Calculated properties

compound	symmetry	system	functional	nearest-neighbour distance of As in the bulk, charge state +1 [angstrom]	Löwdin charge of As in the bulk, charge state +1 [e]	Hirshfeld-projected atomic moment of arsenic in the bulk for defect charge +1 [μ_B]
gallium phosphide (GaP)	F4̄3m, cubic	As on Ga's site at the Ga core of the perfect 60° dislocation, Burgers vector 1/2⟨110⟩, line along ⟨110⟩, glide plane (111), core structure: glide set, with a 5/7 ring and a single period, one defect per 15.4 Å of line	r2SCAN	2.44	0.32	0.10